Computed values

According to r2SCAN, rhombohedral K3TlF4 in R3m has a min. optical phonon freq. of 32 cm-1 and a negative-permittivity bandwidth in the 30–330 cm⁻¹ range of 152 cm-1.
According to r2SCAN+rVV10, tetragonal Pb2PoTe in P4/mmm has a min. optical phonon freq. of 7 cm-1 and a frequency of the highest optical mode at the Γ point (LO–TO splitting included) of 106 cm-1.
At the r2SCAN+D4 level, rhombohedral Li4SeBr2 in R3m shows a min. optical phonon freq. of 30 cm-1, a frequency of the highest optical mode at the Γ point (LO–TO splitting included) of 419 cm-1, a total width Δω of the hyperbolic spectral ranges of 126 cm-1 and a frequency of the softest polar mode of 30 cm-1.
At the r2SCAN+rVV10 level, Pb2Ru(CN)6 in P-3 shows a min. optical phonon freq. of 64 cm-1, a frequency of the highest optical mode at the Γ point (LO–TO splitting included) of 2179 cm-1, a total width Δω of the hyperbolic spectral ranges of 101 cm-1 and a frequency of the softest polar mode of 84 cm-1.
At the r2SCAN+rVV10 level, tetragonal NaTl3Se4 in I422 shows a min. optical phonon freq. of 23 cm-1, a frequency of the highest optical mode at the Γ point (LO–TO splitting included) of 200 cm-1 and a vibrational frequency of sodium moving in phase with its own copies of 81 cm-1.
According to r2SCAN+rVV10, cubic Pb2PoSe in Fd-3m has a min. optical phonon freq. of 23 cm-1 and a frequency of the highest optical mode at the Γ point (LO–TO splitting included) of 131 cm-1.
At the r2SCAN+rVV10 level, triclinic Ti2O3(CNO)2 in P-1 shows a min. optical phonon freq. of 84 cm-1, a frequency of the highest optical mode at the Γ point (LO–TO splitting included) of 2275 cm-1, a total width Δω of the hyperbolic spectral ranges of 715 cm-1 and a frequency of the softest polar mode of 84 cm-1.
At the r2SCAN+rVV10 level, TlCa2SbTe4 in Cmmm shows a min. optical phonon freq. of 38 cm-1 and a frequency of the highest optical mode at the Γ point (LO–TO splitting included) of 196 cm-1.
According to r2SCAN+rVV10, RaPb2Cl6 in P-3m1 has a min. optical phonon freq. of 24 cm-1 and a highest phonon frequency of 205 cm-1.
At the r2SCAN+rVV10 level, tetragonal BaAg2Se2 in I41/amd shows a min. optical phonon freq. of 12 cm-1, a frequency of the highest optical mode at the Γ point (LO–TO splitting included) of 254 cm-1 and a vibrational frequency of barium moving in phase with its own copies of 91 cm-1.
According to r2SCAN+rVV10, hexagonal Ba2CaBr6 in P-62m has a min. optical phonon freq. of 62 cm-1 and a highest phonon frequency of 200 cm-1.
According to r2SCAN+rVV10, TlPbCl3 in Cmcm has a min. optical phonon freq. of 23 cm-1 and a highest phonon frequency of 233 cm-1.
According to r2SCAN+D4, triclinic SbI3Cl8 in P-1 has a min. optical phonon freq. of 40 cm-1, a frequency of the highest optical mode at the Γ point (LO–TO splitting included) of 366 cm-1, a total width Δω of the hyperbolic spectral ranges of 115 cm-1 and a frequency of the softest polar mode of 40 cm-1.
At the r2SCAN+rVV10 level, monoclinic K4HfTe3Cl2 in C2/m shows a min. optical phonon freq. of 16 cm-1 and a frequency of the highest optical mode at the Γ point (LO–TO splitting included) of 213 cm-1.
At the r2SCAN+rVV10 level, tetragonal YAgS2 in I41md shows a min. optical phonon freq. of 6 cm-1, a frequency of the highest optical mode at the Γ point (LO–TO splitting included) of 351 cm-1 and a vibrational frequency of silver moving in phase with its own copies of 50 cm-1.
According to r2SCAN+rVV10, monoclinic PdPtP4 in P21/c has a min. optical phonon freq. of 129 cm-1 and a frequency of the highest optical mode at the Γ point (LO–TO splitting included) of 504 cm-1.